{"formula": "In5Ga2AlSb8", "sg": "Amm2, no. 38", "case": "neutral lithium interstitial defect (Li_{i}), relative to the pure elements, supercell of 32 atoms", "xc": "r²SCAN+D3(BJ)-ATM", "remark": "doubtful: it includes the strain energy of another functional's geometry", "defect formation energy [eV]": -0.23}
{"formula": "ScInAlAs3", "sg": "P3m1, no. 156", "case": "neutral arsenic self-interstitial (As_{i}), relative to the pure elements, supercell of 24 atoms", "xc": "PW91", "remark": "doubtful: it includes the strain energy of another functional's geometry", "defect formation energy [eV]": 2.33}
{"formula": "HfZr2TiO8", "sg": "Pm, no. 6", "case": "neutral oxygen vacancy defect (Vac_{O}) (site 6 of 8), relative to the pure elements, supercell of 24 atoms", "xc": "MACE-MPA-0 (machine-learned potential)", "defect formation energy [eV]": 5.17}
{"formula": "Hf4Co7Ge6", "sg": "Im-3m, no. 229", "case": "neutral antisite hafnium on the cobalt sublattice (Hf_{Co}) (6-fold site), relative to the pure elements, supercell of 34 atoms", "xc": "PET-OMat-S (machine-learned potential)", "defect formation energy [eV]": 1.32}
{"formula": "HfZr3O8", "sg": "I-42m", "case": "neutral O vacancy (next to 1 Hf and 1 Zr), 24-atom cell, from the pure elements", "xc": "PBE", "remark": "doubtful: the reference from which the result counts may be unsound", "defect formation energy [eV]": 5.87}
{"formula": "NbSe2 (niobium diselenide)", "case": "neutral antisite selenium on the niobium sublattice (Se_{Nb}) in a sheet, 36-atom host supercell, Se-rich regime", "xc": "PBE", "defect formation energy [eV]": 0.99}
{"formula": "Mo2SSeTe2", "sg": "P3m1, no. 156", "case": "neutral antisite selenium on the tellurium sublattice (Se_{Te}) (site 1 of 2), relative to the pure elements, supercell of 24 atoms", "xc": "PBE+D3(BJ)", "defect formation energy [eV]": -0.74}
{"formula": "ullmannite nickel antimony sulfide", "case": "neutral antisite antimony on the sulfur sublattice (Sb_{S}), relative to the pure elements, supercell of 24 atoms", "xc": "PBEsol", "defect formation energy [eV]": 1.19}
{"formula": "γ-HAlO2", "sg": "Cmc21, no. 36", "case": "neutral aluminum vacancy defect (Vac_{Al}), relative to the pure elements, supercell of 32 atoms", "xc": "MACE-MPA-0 (machine-learned potential)", "remark": "doubtful: it includes the strain energy of another functional's geometry", "defect formation energy [eV]": 12.29}
{"formula": "Pb2HfZrO6", "sg": "R3m, no. 160", "case": "neutral hydrogen interstitial defect (H_{i}), relative to the pure elements, supercell of 30 atoms", "xc": "SevenNet-l3i5+D3(BJ) (machine-learned potential)", "defect formation energy [eV]": 2.07}
{"formula": "ZrTiSi4", "sg": "F222, no. 22", "case": "neutral boron interstitial defect (B_{i}), relative to the pure elements, supercell of 36 atoms", "xc": "PET-MAD-S 1.6 (machine-learned potential)", "defect formation energy [eV]": -0.20}
{"formula": "GaAlP2", "sg": "R3m, no. 160", "case": "neutral antisite gallium on the aluminum sublattice (Ga_{Al}), relative to the pure elements, supercell of 28 atoms", "xc": "PBEsol", "defect formation energy [eV]": 0.07}
{"formula": "tetragonal strontium magnesium tungstate", "case": "neutral magnesium vacancy defect (Vac_{Mg}), relative to the pure elements, supercell of 40 atoms", "xc": "PBE", "remark": "doubtful", "defect formation energy [eV]": 8.83}
{"formula": "Al3PAs2", "sg": "P3m1, no. 156", "case": "neutral phosphorus vacancy defect (Vac_{P}), relative to the pure elements, supercell of 24 atoms", "xc": "PET-OMat-S (machine-learned potential)", "defect formation energy [eV]": 3.87}
{"formula": "HfSi7C8", "sg": "Pm, no. 6", "case": "neutral silicon vacancy defect (Vac_{Si}) (site 2 of 7), relative to the pure elements, supercell of 32 atoms", "xc": "r2SCAN", "remark": "doubtful: the cell, or its vacuum, may be too small for this result", "defect formation energy [eV]": 5.44}
{"formula": "LuTlSe2", "sg": "R-3m, no. 166", "case": "neutral selenium vacancy defect (Vac_{Se}), relative to the pure elements, supercell of 28 atoms", "xc": "optB88-vdW", "remark": "doubtful: it includes the strain energy of another functional's geometry", "defect formation energy [eV]": 4.07}
{"formula": "Li3Ti8O16", "sg": "P-4m2", "case": "neutral N interstitial, 27-atom cell, from the pure elements", "xc": "MACE-MPA-0 (machine-learned potential)", "defect formation energy [eV]": 3.12}
{"formula": "Pt", "sg": "Fm-3m", "case": "neutral H interstitial, 27-atom cell, from the pure elements", "xc": "r2SCAN", "defect formation energy [eV]": 0.72}
{"formula": "WMoSe3Te", "sg": "P3m1, no. 156", "case": "neutral antisite tellurium on the selenium sublattice (Te_{Se}) (site 3 of 3), relative to the pure elements, supercell of 24 atoms", "xc": "LDA", "remark": "doubtful: it includes the strain energy of another functional's geometry", "defect formation energy [eV]": 0.62}
{"formula": "Hf3ZrO8", "sg": "P-42m, no. 111", "case": "neutral hafnium vacancy defect (Vac_{Hf}) (site 1 of 2), relative to the pure elements, supercell of 24 atoms", "xc": "r2SCAN", "defect formation energy [eV]": 17.11}
{"formula": "CuAl5S8", "sg": "F-43m, no. 216", "case": "neutral antisite sulfur on the aluminum sublattice (S_{Al}) (6-fold site), relative to the pure elements, supercell of 28 atoms", "xc": "PBE", "defect formation energy [eV]": 4.95}
{"formula": "2H-gallium phosphide", "case": "neutral hydrogen interstitial defect (H_{i}), 36-atom host supercell, Ga-rich regime", "xc": "PBE+D3", "remark": "doubtful: it includes the strain energy of another functional's geometry", "defect formation energy [eV]": 1.89}
{"formula": "Pb2Pd3As", "sg": "R-3m, no. 166", "case": "neutral antisite palladium on the lead sublattice (Pd_{Pb}), relative to the pure elements, supercell of 24 atoms", "xc": "r²SCAN+rVV10", "defect formation energy [eV]": 0.07}
{"formula": "Zr2TiPtSi4", "sg": "Pm, no. 6", "case": "neutral zirconium vacancy defect (Vac_{Zr}) (14-fold site), relative to the pure elements, supercell of 32 atoms", "xc": "PET-OMat-S (machine-learned potential)", "defect formation energy [eV]": 3.17}